First-principles data

Q: What does PBEsol give for the TaTiRu2 (110) surface [P4/mmm] (6.5 Å film)?
A: The E_surf is 2.60 J/m².

Task: estimate the r2SCAN+rVV10 result for YInN2 [P4/mmm].
Answer: mixing energy relative to YN and InN in the Fm-3m structure 41.31 meV/atom

Task: estimate the PW91 result for cubic PdSe2.
Answer: density of electronic states g(E) within roughly 0.4 eV on either side of the Fermi level 0.562 states/eV per atom

Q: What does LDA give for a two-dimensional (2D) nanosheet of ordered W0.5Mo0.5S2 [Pmmn] (1 layer)?
A: The electron affinity χ is 4.38 eV.

Q: What does HSE06@PBE give for a neutral Cd interstitial in Cd3ZnTe4 [P-43m] (32-atom cell)?
A: The calculated maximum bandgap in the neighbourhood of the Fermi energy is 0.953 eV and the calculated energy gap between occupied and unoccupied states is 0.953 eV.

Task: estimate the PBE result for a neutral Ge vacancy defect (Vac_Ge) in ordered Si0.5Ge0.5 [Pmma] (32-atom cell).
Answer: avg. 1NN radial relaxation around the defect (+ outward, − inward) -0.289 angstrom and displacement d_max of the most displaced host atom 0.441 angstrom

Q: What does PBEsol give for the (010) surface of Nb2SnS [Imm2] (7.1 Å film)?
A: The work function φ is 4.30 eV.

Task: estimate the LDA result for a two-dimensional (2D) nanosheet of HfNI [R-3m] (1 layer).
Answer: calculated smallest direct gap 2.123 eV

Q: What does r²SCAN give for a neutral Zn antisite on the Sn site (Zn_Sn) in kesterite-type Cu2ZnSnS4 (32-atom cell) (remark: doubtful: the moment doesn't fit the electron count, so bands are partly filled on this k-mesh)?
A: The calculated maximum bandgap in the neighbourhood of the Fermi energy is 0.477 eV and the calculated energy gap between occupied and unoccupied states is 0.000 eV.

Q: What does PBE0@PBE give for La2YNbO7 [Ama2]?
A: The calculated electronic band gap is 5.59 eV.

Task: estimate the optB88-vdW result for the Cd2SnO4 (010) surface [Pbam] (10.1 Å film).
Answer: valence band maximum below the vacuum level 6.16 eV

Q: What does PBE give for a neutral O vacancy in ZnRh2O4 [Fd-3m] (56-atom cell)?
A: The calculated maximum bandgap in the neighbourhood of the Fermi energy is 0.688 eV and the calculated energy gap between occupied and unoccupied states is 0.688 eV.
When undoped ZnRh2O4 (spinel, Fd-3m) is measured, the band gap is 2.2 eV (approximate).

Task: estimate the HSE06@PBE result for a two-dimensional (2D) nanosheet of In2Ga4Se3S3 [Cm] (2 layers).
Answer: calculated smallest direct gap 2.316 eV

Task: estimate the PBEsol result for the Si3GeSn2 (11-20) surface [P3m1] (4.1 Å film, hydrogen-capped).
Answer: E_surf with the bulk solid and H2 molecules as reference states 0.146 J/m²

Task: estimate the rev-vdW-DF2 result for the (010) surface of WMo [Cmmm] (4.4 Å film).
Answer: calculated electronic band gap 0.00 eV

Task: estimate the PBE result for the AuInSn (001) surface [C2/m] (17.4 Å film).
Answer: density of electronic states g(E) within roughly 0.2 eV on either side of the Fermi level 0.432 states/eV per atom